ThFe2Ge2 (I4/mmm) | r²SCAN | net magnetization 0.00 Bohr magnetons per atom